r2SCAN gives amorphous InGaZnO<sub>4</sub> containing an H_i defect (remark: a learned potential made the glass; not checked against measurements; the RPA puts such levels lower in energy; some of its traps are shallow in r2SCAN, and may ionise in a larger cell) a standard deviation of the ε(+1/-1) transition level across defect sites of 0.19 eV and a spread (1σ) of the +1/-1 defect transition level over sites, once any downhill hop has occurred in each charge state of 0.19 eV.